Calculated properties

pseudomorphic Pt on bare c-TaN(100)
functional: r2SCAN+rVV10
remark: this method missed its lab check on wetting; depends on the slab's thickness, as the crystal is unstable; includes a change of the substrate itself; a soft, vacancy-free slab, unlike the real crystal
energy per atom to add monolayer 1 from the unstrained bulk metal (negative if it wets): -0.04 eV
energy per atom to add monolayer 2 from the unstrained bulk metal: 0.52 eV
change in surface energy from the first monolayer, against the bulk metal: -0.07 J/m²